rev-vdW-DF2 gives the reaction Ir(hfac)(CO)2(g) + 7 H2O(g) → Ir(s) + CF3CHO(g) + 5 CO2(g) + 11/2 H2(g) + 3 HF(g) (hfac: hexafluoroacetylacetonate) (remark: this method missed its lab check, putting depositions too far uphill) an electronic contribution to the reaction energy of 0.55 eV, a Gibbs free energy change at 200 °C for gaseous reactants and products each at 1 bar of -4.48 eV, a Gibbs free energy change at 300 °C for gaseous reactants and products each at 1 bar of -5.29 eV and a Gibbs free energy change at 400 °C for gaseous reactants and products each at 1 bar of -6.11 eV.